Computed values

- Hf₂Sb (hafnium antimonide) in C2/m: r²SCAN formation energy -0.47 eV per atom
- ordered Li₄Ba₁.₅Ca₁.₅Si₂N₆ in C2: DD-r²SCANH with spin-orbit coupling calculated band gap 3.72 eV
- MoNb₂CN₂ in Amm2, (015) face: PBEsol surface energy 3.12 J/m²
- Rb₃SbTe₄ in I4̄3m: HSE06 calculated band gap 1.26 eV
- Cs₃Ti₅O₁₁ (cesium titanium oxide) in P2₁/m: r²SCAN, with faces that a learned potential relaxed and DFT didn't formation energy of a 5 nm particle, from slabs that a learned potential relaxed and DFT didn't -2.928 eV per atom
- Na₂Sr₇O₈ (sodium strontium oxide) in R3̄m: r²SCAN+rVV10 density 4.68 g/cm³, energy above competing phases 91 meV/atom, cohesive energy 4.93 eV/atom
- Ba₇CuNb₁₆O₄₈ (barium copper niobium oxide) in P1: r²SCANh density 5.46 g/cm³, energy above competing phases 17 meV/atom
- BaPbSe₂ (barium lead selenide) in P2₁/c: HSEsol net magnetic moment 0.00 μB per atom
- BeGeAs₂ in Pna2₁: r²SCAN shear modulus 58 GPa, Young's modulus 139 GPa
- CaSi₂S₅ in C2/m: r²SCAN density 2.06 g/cm³, energy above competing phases 96 meV/atom, cohesive energy 4.38 eV/atom
- ordered In₃AsSe₂.₅S₀.₅ in Pmm2: r²SCAN+rVV10 bulk modulus 32 GPa
- Ba₃SiO₄ in I4/mcm, (100) face: r²SCAN surface energy 0.31 J/m²
- FeSi-type OsSi in P213: r²SCAN formation energy -0.38 eV per atom [experimental value: formation enthalpy -65.2 kJ/mol (298 K)]
- CuInHfSe3 in Cmcm, elements: metals: r²SCAN+rVV10 energy of the cheapest swap of two unlike atoms 2.04 eV
- CdF₂ (cadmium fluoride) in P4₂/mnm: an optimally tuned hybrid with spin-orbit coupling calculated band gap 7.58 eV [experimental value: CdF2 (Fm-3m): band gap 8.0 eV (approximate)]
- SrY₃Si₄ (strontium yttrium silicide) in Pmmn: r²SCAN+rVV10 bulk modulus 72 GPa